PBEsol gives the (010) surface of YScInN<sub>3</sub> (#44) (7.1 Å slab) an ionization energy of 3.79 eV. PET-OMAD-S (machine-learned potential) predicts that a 2D sheet of Zr<sub>2</sub>Ti<sub>2</sub>TeSe<sub>7</sub> has an alloy formation energy referenced to the corresponding ZrTiSe<sub>4</sub> and ZrTiTe<sub>4</sub> sheets of -4.749 meV atom⁻¹. PBE gives the (100) surface of HfCoNiSi2 (I-4m2) (3.7 Å film) a workfunction of 4.19 eV. PET-OMat-S (machine-learned potential) gives Cs<sub>2</sub>SnGeBr<sub>6</sub> (#123) an atomic volume of 38.3 Å3/atom. PBE gives YIn2N3 (Immm) a calculated direct band gap of 0.522 eV. PBE gives the (100) surface of FeB-type zirconium monosilicide (10.5 Å slab) a ⟨d<sub>NN</sub>⟩ of 2.581 Å, a film thickness (nucleus to nucleus) of 8.908 Å and a shortest interatomic distance d<sub>min</sub> of 2.446 Å. RPBE predicts that Ge substituting for Si (site 2 of 2) in Pd2Si (P31m) (1 in 9) has a density of states within about 0.4 eV of the Fermi energy of 0.211 states/eV per atom. HSE06 gives a 2D sheet of ScBiSb<sub>2</sub>Se<sub>6</sub> (remark: doubtful) a CBM depth below vacuum of 4.84 eV. PBEsol gives an Ag atom occupying a Si lattice site (site 1 of 2) in silica (#119) (10% Ag doping) a ⟨d⟩ from the doped site to its 4 NNs of 1.956 Å and a lattice volume change on a per-atom basis of 0.104 %. PBEsol predicts that the (11-20) surface of NiAs-type CrTe (P63/mmc) (6.0 Å film) has a magnetic moment of 1.86 μB per atom. Experimentally, (In0.25Ga0.75)2O3 (alloy) has a band gap of 4.55 eV (PLD film). WC predicts that InGa3O6 (Cm) has a calculated maximum bandgap in the neighbourhood of the Fermi energy of 1.569 eV and a calculated E<sub>LUMO</sub> − E<sub>HOMO</sub> of 1.569 eV. PBE+D3 gives a B atom occupying a Si lattice site in β-silicon nitride (1 in every 12 substituted) (remark: doubtful: it includes the strain energy of another functional's geometry) a substitutional energy of 2.65 eV.